formula & space group & case & method & remark & result \\
\hline
clean GaAs(111)B-2×2 & - & reaction Ga(CH3)3(g) → Ga(CH3)2* + CH3* (dissociative adsorption) at two atoms of one trimer (bare As and bare As), 1.66 nm² cell & rev-vdW-DF2//r2SCAN+rVV10 & r2SCAN+rVV10 missed its lab check on barriers & activation barrier from the adsorbed state 1.29 eV; TS energy vs. separated reactants 0.81 eV; overall barrier height, largest energy difference between any state and a later, higher one 1.29 eV \\
atomic hydrogen adsorbed on ruthenium (10-15) with oxygen preadsorbed at 11.8 atoms/nm² & - & in-plane cell area 1.35 nm² & RPBE//rev-vdW-DF2 & the same calculation in rev-vdW-DF2 missed its lab check on clean surfaces; the search may have missed a lower arrangement of the layer & formation energy referenced to gas-phase H2 0.10 eV; change in E_ads with respect to the pristine surface (positive = less strongly bound) 0.63 eV \\
amorphous In-Ga-Zn-O (In:Ga:Zn = 3:1:2) & - & O atom (neighbours Ga at 1.88 Å (which has 4 O), Zn at 1.94 Å (4 O), Ga at 2.07 Å (5 O)), pristine, quenched model 4, 1 eV broadening, energies calibrated against the measured ZnO peak & r2SCAN with half a core hole & such values missed their lab check; a learned potential made the glass & O K-edge XANES onset energy at σ = 0.25 Mb 532.15 eV; intensity-weighted mean energy of the O K-edge absorption (528–548 eV) 538.86 eV; position of the 1st of 3 absorption peaks at the O K edge 534.9 eV; energy of the 2nd of 3 maxima in the oxygen K-edge X-ray absorption spectrum 538.5 eV; photon energy at the 3rd of 3 O K-edge absorption maxima 545.8 eV \\
interstitial O in amorphous InGaZnO4 (cooled at 270 K/ps) & - & at a site where it rests at charge 0 as a peroxide ion, with O bonded to In at 2.17 Å, In at 2.23 Å, In at 2.24 Å, and O bonded to Ga at 1.90 Å, In at 2.25 Å & DD-PBE0 & a learned potential made the glass; not checked against measurements, and a related check on crystals missed; a single hole may be bound too weakly; one site in one model; a lower form of another sort isn't counted & transition level ε(0/-) measured down from the CBM 1.06 eV; transition level ε(-/2-) measured down from the CBM 1.90 eV; transition level ε(0/-) measured from the VBM 2.31 eV; transition level ε(-/2-) measured from the VBM 1.47 eV \\
gas-phase ion-pair formation e⁻ + Rh(allyl)(CO) → Rh(allyl)⁻ + CO⁺ + e⁻ & - & - & r2SCAN-D4//ωB97X-D3(BJ) & not checked against measurements & thermodynamic threshold (T = 0 K) 15.81 eV \\
monoclinic HfO2(001) between TiN(111) electrodes & - & Hf atom (bonded to 6 O at 2.00 to 2.29 Å; 2.5 Å into the monoclinic HfO2(001) from the electrode's outer plane) in a stack & DFT (r2SCAN) & one small model of the interface & ground-state atoms-in-molecules (AIM) charge on Hf 2.35 e; number of screening electrons drawn onto the core-hole atom in states within roughly 1 eV of the Fermi energy 0.26 \\
AlSb & F-43m & Zr on Al's site & hybrid DFT (HSE06) & this method missed its lab check on levels & zero-phonon line (ZPL) for electron capture at q = +1 0.96 eV; Franck–Condon shift for electron capture at charge +1 0.08 eV; emission maximum assuming radiative electron capture by a center of charge +1 0.88 eV; emission bandwidth at 300 K for electron capture by a center of charge +1 0.15 eV \\
adsorbate-free W(100) & - & one impact of a neutral 15 eV He atom, incident along the normal, on a line that passes 0.19 Å from W 1.5 Å below the top and 0.21 Å from W 4.7 Å below the top, slab at 0 K, depths below the host's highest atom, negative above it & r2SCAN molecular dynamics & one trajectory, not a mean & substrate kinetic energy Ek at 14.7 fs 0.36 eV; substrate kinetic energy Ek at 18.3 fs 0.96 eV; substrate kinetic energy Ek at 23.8 fs 0.99 eV; substrate kinetic energy Ek at 26.4 fs 0.95 eV; substrate kinetic energy Ek at 28.9 fs 0.90 eV; substrate kinetic energy Ek at 33.9 fs 0.77 eV \\
amorphous In-Ga-Zn oxide (In:Ga:Zn = 5:1:6) & - & O atom (bonded to 2 In, 1 Ga and 1 Zn; 2.64 Å from the defect) at an O vacancy holding one H (charge -1; as H on metal; the missing O was bonded to 1 In, 1 Ga and 2 Zn; nearest metals Zn at 2.0 Å, In at 2.1 Å, Zn at 2.3 Å, Ga at 2.4 Å and Zn at 2.9 Å) & DFT (r2SCAN) & such values missed their lab check; a learned potential made the glass; it may ionize in a larger cell; metals trap two of the electrons, and in HSE06 such forms are almost never as stable as charge +1 & oxygen-17 quadrupolar coupling C_Q 3.19 MHz; asymmetry ηQ of the quadrupole coupling tensor 0.85 \\
polar orthorhombic (Pca21) ZrO2 with Ge on 6.25% of the cation sites & - & (001) film at -2% biaxial strain, one quasi-random Zr30Ge2O64 cell, uniform polarization reversal with the polar and spacer layers swapping roles & DFT (PBEsol) & the same calculation in r2SCAN+rVV10 missed its lab check; real films switch at far lower fields & forward intrinsic coercive field (maximum-slope estimate from the switching path) 6.7 MV/cm; theoretical intrinsic coercivity from the steepest slope of the polarization-reversal path, backward 6.7 MV/cm \\
non-crystalline Ga-Zn oxide of metal composition Ga:Zn = 2:1 & - & Ga atom (neighbours O at 1.82, 1.88 and 1.94 Å; nearest metal Ga at 2.98 Å; 1.71 Å from the defect) with the most spin in its sphere at an O vacancy holding one H (charge 0; as H on metal; the missing O was bonded to 3 Ga; nearest metals Ga at 1.7 Å, Ga at 1.7 Å, Ga at 2.0 Å, Ga at 3.3 Å and Zn at 3.4 Å) & LAK on r2SCAN geometries & a learned potential made the glass; this form is never the stable one in HSE06 & s-like net spin within the atom's PAW radius 0.161 electrons; np↑ − np↓ within the atomic PAW sphere 0.120 electrons; net spin of d character in the atom's projector augmented-wave sphere 0.000 electrons \\
copper dialuminide (CuAl2) & #140 & oxygen trapped by the aluminum vacancy, O coordination: 3 Al, incl. E_f(V_Al) vs. elemental Al, O source: O2 gas & RPBE on rescaled r2SCAN geometries & not checked against measurements & solution energy E_sol excluding zero-point energy -2.33 eV; heat of solution with the ZPE correction calculated in r2SCAN -2.29 eV \\
gaseous InMe2(thf) & - & name: dimethyl(tetrahydrofuran)indium & ωB97M-V//ωB97X-D3(BJ) & not checked against measurements & adiabatic IE 4.82 eV \\
β-gallium(III) oxide & #12 & substitutional erbium on the gallium site (ErGa), octahedral Ga position, charge q = 0, defect density 1e20 cm⁻³ & HSE06 (partly with r2SCAN force constants) + T-matrix and Boltzmann transport & the same calculation in r2SCAN missed its lab check; the longest shear waves are probably too slow & average inverse relaxation time for phonon-defect scattering at 1 THz (mass term only) 0.18 ns⁻¹ \\
gas-phase reaction Zn(acac)2(NMe3) → Zn(acac)2 + NMe3 & - & acac: acetylacetonato & ωB97M(2)//PBE0-D3(BJ) & not checked against measurements & bond dissociation enthalpy, ΔH_298 53.3 kJ mol⁻¹ \\
α-cristobalite SiO2(101) with 4.9 Q³ silanols/nm² & - & C atom (in a molecule with no bond to the surface; bonded to 3 H and C; one of 3 alike) of intact adsorbed (3-aminopropyl)triethoxysilane, 0.61 nm⁻² coverage & HSE06 ΔSCF on r2SCAN+rVV10 geometries & its lab check passed, but had no case like this & carbon 1s ionisation energy referred to the adsorbate-free surface's vacuum level after calibration against a single measured line 290.22 eV \\
amorphous Al2O3 with 7.2 F per nm² & - & ligand transfer F* + SnCl4 → Cl* + SnFCl3, which hands Cl to a top Al atom (originally bonded to 2 O and 2 F), 1.11 nm² cell & transition-state theory on rev-vdW-DF2//r2SCAN+rVV10 & r2SCAN+rVV10 missed its lab check on barriers; a higher saddle may lie on the way; a lower path may exist; one patch of a glass that a learned potential made; the products lie above the transition state; the surface is metastable, as it has a lower form & log10(rate/s⁻¹) per free site, from the gas at 1 Torr and 150 °C -3.1; log10(rate/s⁻¹) per free site, from the gas at 1 Torr and 250 °C -2.6; log10(rate/s⁻¹) per free site, from the gas at 1 Torr and 350 °C -2.2; log10 of the rate constant (s⁻¹) from the adsorbed state at 150 °C 4.0; log10 of the rate constant (s⁻¹) from the adsorbed state at 250 °C 5.4; log10 of the rate constant (s⁻¹) from the adsorbed state at 350 °C 6.5 \\
Si atom adsorbed on the Si termination of MnP-type NiSi(101) & - & lowest-energy surface reconstruction found within the (1×1) cell & DFT (r2SCAN) & not checked against measurements; a lower path may exist; this form of the face wouldn't be stable in equilibrium & jump attempt frequency across [010] in Vineyard's harmonic transition state theory 1.5 THz; abs(ν‡), imaginary mode at the transition state, across [010] 2.1 THz \\
surface reaction AlH2Br_ads → AlHBr_ads + H_ads on single-crystal Mo(110) & - & - & rev-vdW-DF2 & - & length of the breaking Al-H bond in the transition state 1.90 Å; ν‡ (magnitude of the imaginary frequency, fixed slab) 73 cm-1; net atomic Bader charges summed over the adsorbate in the transition state -0.29 e; ZPE correction to the forward barrier -0.03 eV \\
MoOBr(ads) on Si-terminated MoSi2(112), tetragonal phase & - & - & detailed balance with unit sticking on optB88-vdW//rev-vdW-DF2 & the same calculation in rev-vdW-DF2 missed its lab check on binding energies & desorption rate constant at 200 °C, log10(k/s⁻¹) -40.6; desorption rate constant at 300 °C, log10(k/s⁻¹) -30.3; desorption rate constant at 400 °C, log10(k/s⁻¹) -23.1 \\
a-HfO2 (6.7 OH/nm²) & - & H2O adsorbed on a full inhibitor layer of trichloro(propyl)silane (bound by Si(nPr)Cl3 + H* → SiC3H7Cl2* + HCl; 2.5 per nm²), surface cell area 1.19 nm², p = 10 Pa & transition-state theory on HSE06-D3(BJ)//r2SCAN+rVV10 & r2SCAN+rVV10 missed its lab check on layers' densities and losses; one patch of a glass that a learned potential made & log10 of the equilibrium fractional coverage by the intact molecule at 250 °C, ignoring reactions -5.6 \\
(0001) surface of AlN, three quarters of its topmost aluminum atoms capped by NH2 and the remainder by NH3, after exchanging 6.0 NH2 per square nanometer for chlorine & - & removal of one surface atom as AlCl3(g), surface area of 1.00 nm² per cell & r2SCAN+rVV10 & not checked against measurements; a rebuilt layer, which a real surface needn't reach; an upper bound; the polar slab has an unscreened field & removal energy at the easiest site found, with any ligands taken from the surface 5.28 eV \\
the aqueous cleavage of the Si-N bond of Si(CH3)(OH)2-NHSiH3 (a cluster model of SiCN) by HF & - & 3 further explicit waters, etchant at 1 mol/L, associative path & ωB97M-V/SMD//B3LYP-D4 & this method missed its lab check; ωB97M-V's Si-N barriers are far below those from measured etch rates & gas-phase electronic energy component of the Gibbs free energy of activation at 25 °C 35.1 kJ mol⁻¹; solvation contribution to the Gibbs free energy of activation (implicit solvent, 25 °C) -49.7 kJ mol⁻¹; ΔZPVE term in ΔG‡ (25 °C) 13.9 kJ mol⁻¹; thermal correction to ΔH‡ at 25 °C (ZPE not included) 0.2 kJ mol⁻¹; −TΔS contribution to ΔG‡ at 25 °C 49.7 kJ mol⁻¹ \\
amorphous Al2O3 with an amorphous HfO2 overlayer & - & Al atom (bonded to 5 O at 1.79 to 2.19 Å; 1.7 Å from the defect's centre; 2.0 Å into the amorphous Al2O3 from the interface) at an O vacancy (charge +2; 0.3 Å into the amorphous Al2O3 from the interface) in a stack & r2SCAN ΔSCF on HSE06 geometries & atoms' shifts narrowly missed their lab check; one small model of the interface; includes a wider rearrangement of the stack; atoms move off their sites; the defect has rebonded away from its first site; the frozen core made Al's shifts 12% off in test molecules & ΔEB(Al 2p) referenced to the average line position inside the a-Al2O3 layer without the defect 0.61 eV \\